r²SCAN predicts that barium diselenite (BaSe2O5) (#14) has a 11 component of the elastic stiffness tensor in Voigt notation of 82.9 GPa, a 12 component of the elastic stiffness tensor in Voigt notation of 23.2 GPa, a 13 component of the elastic stiffness tensor in Voigt notation of 23.4 GPa, a 22 component of the elastic stiffness tensor in Voigt notation of 61.3 GPa, a 23 component of the elastic stiffness tensor in Voigt notation of 18.3 GPa and a 33 component of the elastic stiffness tensor in Voigt notation of 78.4 GPa.
r²SCAN gives Cr3 Li3 Ni1 S8 (#166) an effective mass of electrons of 0.63 mₑ.
r²SCAN+rVV10 gives CsRbTl2Te2 (P-3m1) a formation energy per atom of -0.8 eV per atom.
r²SCAN predicts that iridium-193 Mössbauer spectra of Ag1 Ir2 Y3 (#123) has a δ(Ir) relative to metallic Ir of 1.57 mm/s.
r²SCAN predicts that GeO2 (C2) has a mean Ge Bader volume of 8.0 Å3 and a mean O Bader volume of 18.3 Å3.
r²SCAN+rVV10 predicts that C13H21ClO4 (#2) has a C 2p orbital occupancy per atom of 2.8, a carbon 2p band centre (filled states only, valence band top at zero) of -4.59 eV, a H 1s orbital occupancy per atom of 0.7, a hydrogen 1s band centre (filled states only, valence band top at zero) of -4.74 eV, an O 2p orbital occupancy per atom of 4.6 and an oxygen 2p band centre (filled states only, valence band top at zero) of -3.60 eV.
r²SCAN predicts that ruthenium-99 Mössbauer spectra of Mg1 Ru4 V3 (#123) has an average isomer shift relative to Ru metal of 0.00 mm/s.
r²SCAN+rVV10 predicts that C12H17NO7 (#5) has a hole effective mass along the b axis of 36 mₑ.
r²SCAN+U gives Cl2 Cs2 F4 U1 (#12) a Cl 3p orbital occupancy per atom of 5.6, a chlorine 3p band centre (filled states only, valence band top at zero) of -2.73 eV, a F 2p orbital occupancy per atom of 5.5 and a fluorine 2p band centre (filled states only, valence band top at zero) of -4.63 eV.
r²SCAN gives La1 Mg4 Pd2 (#65) an interband ε2 at 0.5 eV of 120, an interband ε2 at 0.75 eV of 70, an interband ε2 at 1 eV of 33, an interband ε2 at 1.25 eV of 19, an interband ε2 at 1.5 eV of 17 and an interband ε2 at 2 eV of 9.8.
r²SCAN predicts that ordered Ta0.8Nb0.2 (#87) has an interband ε2 at 0.5 eV of 44, an interband ε2 at 0.75 eV of 14, an interband ε2 at 1 eV of 9.1, an interband ε2 at 1.25 eV of 9.0, an interband ε2 at 1.5 eV of 8.4 and an interband ε2 at 2 eV of 7.1.
r²SCAN+U+rVV10 predicts that Cl2 Ni2 O3 Te1 (#11) has a hole DOS effective mass of 3.0 mₑ, a Nv at room temperature of 1.3e+20 cm^-3 and an energy separation to the next valence band of the same spin of 0.00 eV.